Simulation summary

crystal	space group	case	experimental value	theory	ionization potential [eV]
copper(II) gallate (CuGa2O4)	I41/amd, tetragonal	(110) facet	-	r2SCAN+rVV10	5.92
scheelite-type YVO4	I41/a	(001) surface	-	r2SCAN+rVV10	7.57
ilmenite silver antimonate(11-23)	R-3, rhombohedral	-	-	r2SCAN	6.34
chalcopyrite AGSe(110)	-	-	-	r2SCAN+rVV10	5.94
Br5HgTl3(111)	I4/mcm, tetragonal	-	-	r2SCAN	6.12
C16CoO48Ti7(100)	P-1, triclinic	-	-	r2SCAN	7.64
CdGa4P4S	R3m	(11-20) surface	-	r2SCAN	5.64
zinc(II) oxide (ZnO)	F-43m, cubic	(110) facet	ZnO (P63mc): ionisation energy 7.82 eV (photoemission threshold)	r2SCAN	6.08